## Ti3CoPd2Ge3 in Amm2, (010) surface, 11.5 Å film
r2SCAN meta-GGA results
electronic density of states near the Fermi level (within about 0.2 eV): 0.649 states/eV per atom

## FeCo3B2(1 1 0) surface in Fmm2, 7.3 Å thin film
r2SCAN meta-GGA results
electronic density of states near the Fermi level (within about 0.2 eV): 0.534 states/eV per atom
electron spin polarization in an energy window around E_F: -53.47 %
highest spin moment of any atom: 2.905 μ_B

## copper gallium oxide in R3m, two-dimensional crystal, N = 2 layers
DFT-LDA results
electronic density of states near the Fermi level (within about 0.2 eV): 0.364 states/eV per atom

## Fe5PtNi4 in P4/mmm
DFT (PBEsol) results
electronic density of states near the Fermi level (within about 0.2 eV): 0.652 states/eV per atom
electron spin polarization in an energy window around E_F: -44.23 %
G_H: 107.5 GPa
isotropic Young's modulus in the Voigt–Reuss–Hill (VRH) scheme: 277.4 GPa
C11: 420.4 GPa
C12: 73.38 GPa

## rock-salt cerium monosulfide(1 1 0) surface, 10.1 Å thin film
DFT (PBE) results
remark: doubtful
electronic density of states near the Fermi level (within about 0.2 eV): 3.510 states/eV per atom

## RuNi(11-20) surface in R-3m, 5.2 Å thin film
DFT (PBEsol) results
electronic density of states near the Fermi level (within about 0.2 eV): 2.043 states/eV per atom

## B2 ruthenium aluminide(1 1 0) surface in Pm-3m, 17.0 Å thin film
DFT (PBE) results
electronic density of states near the Fermi level (within about 0.2 eV): 0.902 states/eV per atom

## Ni2GaSb(1 0 0) surface in Pmn2_1, 5.4 Å thin film
DFT-LDA results
electronic density of states near the Fermi level (within about 0.2 eV): 0.670 states/eV per atom

## In3AsSb2 in P-3m1, (11-20) surface, 6.2 Å film
PBEsol+D3(BJ) results
remark: doubtful
electronic density of states near the Fermi level (within about 0.2 eV): 0.698 states/eV per atom

## indium(1 0 0) surface in I4/mmm, 11.5 Å thin film
DFT (PBEsol) results
electronic density of states near the Fermi level (within about 0.2 eV): 0.522 states/eV per atom

## ZrTi5N6(1 0 0) surface in C2/m, 19.2 Å thin film
DFT-LDA results
electronic density of states near the Fermi level (within about 0.2 eV): 0.430 states/eV per atom

## B20 MnSi in P213, (001) surface, 8.9 Å film
DFT (PBE) results
electronic density of states near the Fermi level (within about 0.2 eV): 0.538 states/eV per atom
electron spin polarization in an energy window around E_F: -39.82 %
highest spin moment of any atom: 2.655 μ_B

## delta′-dititanium nitride(0 0 1) surface in I4_1/amd, 11.1 Å thin film
BLYP results
electronic density of states near the Fermi level (within about 0.2 eV): 0.650 states/eV per atom

## TiSnSSe3 in Pm, sheet, 2 layers
rev-vdW-DF2 results
electronic density of states near the Fermi level (within about 0.2 eV): 0.209 states/eV per atom

## RuCo(10-10) surface in P-3m1, 9.2 Å thin film
DFT (PBE) results
electronic density of states near the Fermi level (within about 0.2 eV): 1.209 states/eV per atom
electron spin polarization in an energy window around E_F: -12.78 %
highest spin moment of any atom: 1.778 μ_B

## W2MoSi6(1 0 0) surface in Fmmm, 4.5 Å thin film
DFT (PBEsol) results
electronic density of states near the Fermi level (within about 0.2 eV): 0.576 states/eV per atom